First-principles data

1. diamond cubic Si, carbon–boron defect pair (C$_\text{i}$–B$_\text{Si}$), charge 0, spin 1/2, about C2v symmetry, nucleus: Si with 4 Si at 2.34 to 2.36 Å, 4.55 Å from the atom with the most spin, mean of 4 alike: HSE (remark: the isotropic part lacks core polarization) ²⁹Si Fermi contact term -3.53 MHz, A$_{dip}$(²⁹Si) (A∥ = A$_{iso}$ + 2A_dip) -1.10 MHz